crystal, system, method, remark, position of the 5th of 5 absorption peaks at the O K edge [eV]
a-InGaZnO (In:Ga:Zn = 1:4:1), "O atom (neighbours Ga at 1.97 Å (which has 5 O), Ga at 1.99 Å (6 O), In at 2.16 Å (6 O), In at 2.17 Å (6 O)), defect-free, melt-quenched sample 4, broadened by 1 eV, energy scale aligned to the experimental peak of ZnO", LAK with a full core hole on r2SCAN geometries, such values missed their lab check; a learned potential made the glass, 545.8
a-InGaZnO (In:Ga:Zn = 10:1:1), "O atom (neighbours Zn at 1.90 Å (which has 5 O), In at 2.13 Å (5 O), In at 2.14 Å (6 O)), defect-free, melt-quenched sample 5, broadened by 1 eV, energy scale aligned to the experimental peak of ZnO", LAK with a full core hole on r2SCAN geometries, such values missed their lab check; a learned potential made the glass, 545.8
amorphous Ga-Zn-O with Ga:Zn = 1:5, "O atom (neighbours Ga at 1.80 Å (which has 3 O), Zn at 2.06 Å (4 O), Zn at 2.11 Å (4 O), Zn at 2.16 Å (4 O); 2.41 Å from the defect) at an O vacancy (charge +2; the missing O was bonded to 2 Ga and 1 Zn; nearest metals Ga at 1.9 Å, Zn at 2.2 Å, Zn at 3.3 Å, Zn at 3.5 Å and Zn at 3.5 Å), spectrum broadened by 1 eV, photon energies calibrated using the experimental ZnO peak", LAK with a full core hole on r2SCAN geometries, such values missed their lab check; a learned potential made the glass; includes a lasting rearrangement of the glass, 544.7